First-principles data

Compound	Functional	Remark	E_diss at 0 K [eV]
gas-phase reaction SiOI⁻ → SiO⁻ + I	ωB97M-V//ωB97X-D3(BJ)	not checked against measurements	3.78